- trigonal Pb$_2$MgS$_2$Se [P-3m1]: rev-vdW-DF2 hole effective mass (harmonic mean over directions) 0.227 mₑ
- cubic BAs [F-43m]: DFT-LDA hole effective mass (harmonic mean over directions) 0.233 mₑ